When Yb2O3 (space group Pmma) is calculated with DFT-PBEsol, the non-f band gap (PBEsol, valence from the Hubbard-I limit) is 2.4 eV.

When Cr2Pt5Al (space group Cmmm) is calculated with DFT-PBE, the enthalpy of formation is -0.46 eV per atom.

When KI (space group P-6m2) is calculated with DFT (r2SCAN), the enthalpy of formation is -1.66 eV per atom. As measured, KI (Fm-3m) has a formation enthalpy of -327.9 kJ/mol, or -1.699 eV/atom (298 K).

We ran DFT-PBE on BaMg₂Sn₂ (space group P4/nmm) and found that its V/N is 29.7 Å³ per atom.